Computed values

GaBiO₄ (Cmmm) was studied in r²SCAN, where its volume equals 11.8 Å³/atom. MnSiP₅ (Cm) was studied in r²SCAN, where its shear modulus equals 117 GPa and its Young's modulus equals 271 GPa. HfSnO4 (Cmmm) (temperature: 300, grain: 20) was studied in r²SCAN, where its lattice thermal conductivity along c at 300 K by the Boltzmann equation in r2SCAN equals 46.49 W/(m K). Within r²SCAN, AlCaC (R3̄m) is found to have a formation energy of -0.23 eV/atom. Within HSE, RhScSrO₄ (Pnma) is found to have a calculated least direct gap of 3.09 eV. Within GGA-PBEsol, Sc2BSe (P63/mmc) is found to have a volume of 17.0 Å³/atom. Within r²SCAN, Sn₁₉Ge₄ (I4̄3m) is found to have a bulk modulus of 42 GPa. SnGaInZnO₆ (R3) was studied in HSE, where its calculated least direct gap equals 3.32 eV and its density equals 6.95 g/cm³.